formula; space group; method; ΔH_mix relative to InSb (F4̄3m) and InBi (F4̄3m) [meV atom⁻¹]
In₄BiSb₃; P4̄3m; DFT (r2SCAN); 3.831
In₂BiSb; P4̄m2; RPA@r2SCAN; 9.242